First-principles data

Task: estimate the AMSET (on HSE06's bands) result for tetragonal Ag2BeSnSe4 (I-4).
Answer: electron mobility in the photodiode 420.9 cm²/(V s) and photodiode hole mobility μh 42.0 cm²/(V s)

Task: estimate the HSE06, on the structure from r2SCAN, of the electrons alone, at long wavelengths result for Al2V4O9 (P-3c1).
Answer: refractive index from the HSE06 hybrid functional 2.211 and HSE06 birefringence 0.077